Formula	Space group	Functional	Result	lab value
BaTh₂Ir₃ (010) surface	Cmcm	PBE	work function 1.71 eV	-
ScPS₄	C2/m	r2SCAN+rVV10	net magnetic moment μ 0.00 Bohr magnetons per atom	-
SiO2: α-quartz with 1 B, 2 O and 1 H added, structure 5ce4b1	-	PBEsol	net change in energy since the start -0.17 eV	-
SmNi₂As₂ (103) surface	I4/mmm	RPBE	RPBE ΔE_ads(*C) 3.09 eV; RPBE ΔE_ads(*O) 0.05 eV; difference in energy of adsorption (C minus O) at the GGA-RPBE level 3.04 eV	-
Cs₂Ba₂Te₃	I2₁3	r2SCAN	net magnetic moment μ 0.00 Bohr magnetons per atom	-
LiInF4	Pbcn	r2SCAN	D_calc 4.75 g/cm^3; energy above the convex hull of competing phases -23 meV per atom; cohesion energy 4.20 eV/atom	-
hexagonal Mg₃BN₃	-	r2SCAN	net magnetic moment μ 0.00 Bohr magnetons per atom	-
rock-salt CaTe	-	r2SCAN+rVV10	D_calc 4.35 g/cm^3; energy above the convex hull of competing phases -998 meV per atom; cohesion energy 4.29 eV/atom	density 4.33 g/cm³ (B1), cohesive energy 662 kJ/mol (heats of formation)
CrICl	Pmmn	r2SCAN+rVV10	net magnetic moment μ 0.00 Bohr magnetons per atom	-
+0.7%-strained AlIn₃Sb₄	-	PBEsol	energy relative to the constituent binaries 4.7 meV per atom	-
SbO(AsO4)	Pnma	r2SCAN+rVV10	formation energy from the elements -1.42 eV/atom	-
SrMg₂Sb₂	P3̄m1	r2SCAN	net magnetic moment μ 0.00 Bohr magnetons per atom	-